Computed values

| compound | symmetry | case | method | calculated band gap [eV] |
|---|---|---|---|---|
| anti-CdI2-type Ti2O | P-3m1 | shear strain of +3% between the [11-20] and [1-100] directions | GFN1-xTB (tight binding) | 0.00 |
| SnHf2S2Se4 | P3m1 | - | HSE06+D3(BJ) | 0.94 |
| Ga2In4Sb5As | P3m1 | - | SCAN0 | 0.31 |
| Mg3MoP4 | Pmn21 | - | LAK | 1.04 |
| NbPt3 | P4/mmm | on the lattice of MoPt3 | GGA-PBEsol | 0.00 |
| PdWNbZr | Immm | [010] axis strained uniaxially by +2% | r2SCAN+D3(BJ)-ATM | 0.00 |
| Ge3S2Se | Cmcm | - | HSE | 0.59 |
| NaAuF4 | I4/mcm | - | HSE | 4.19 |
| CuRh2Nb | Fm-3m | - | r2SCAN-L | 0.00 |
| Hg2Zn3Te5 | R3m | same cell size and shape as Cd3Hg2Te5 | HSE | 0.55 |
| cubic perovskite CsHgF3 | Pm-3m | - | HSE06@PBE | 2.53 |
| CuAl2-type CuIn2 | - | - | HISS | 0.00 |